DFT results

PtNi3S6 in R32, No. 155 by SOGGA (remark: doubtful: it includes the strain energy of another functional's geometry) => formation energy -0.36 eV/atom
Rb2TaBr6 in Fm-3m, No. 225 by DFT (r2SCAN) => formation energy -1.61 eV/atom